{"formula": "CsSnO6I", "sg": "P312", "xc": "DFT (PBEsol)", "remark": "doubtful", "harmonic average of the effective mass of holes over crystal directions [m₀]": 3.790}
{"formula": "KAlSe2", "sg": "C2", "xc": "vdW-DF3-opt2", "harmonic average of the effective mass of holes over crystal directions [m₀]": 1.694}
{"formula": "barium pyrovanadate (Ba2V2O7)", "sg": "C2/m", "xc": "rev-vdW-DF2", "harmonic average of the effective mass of holes over crystal directions [m₀]": 2.762}
{"formula": "Al3PAs2", "sg": "I-4m2", "xc": "DFT-LDA", "harmonic average of the effective mass of holes over crystal directions [m₀]": 0.264}
{"formula": "Li2BaCaAs2", "sg": "P-3m1", "xc": "WC", "harmonic average of the effective mass of holes over crystal directions [m₀]": 0.160}
{"formula": "KInO2", "sg": "P-3m1", "xc": "MGGAC", "remark": "doubtful", "harmonic average of the effective mass of holes over crystal directions [m₀]": 1.656}
{"formula": "Rb3KPo2", "sg": "P-4m2", "xc": "HLE17", "remark": "doubtful", "harmonic average of the effective mass of holes over crystal directions [m₀]": 3.262}
{"formula": "CsKTiF6", "sg": "P312", "xc": "rev-vdW-DF2", "remark": "doubtful", "harmonic average of the effective mass of holes over crystal directions [m₀]": 4.114}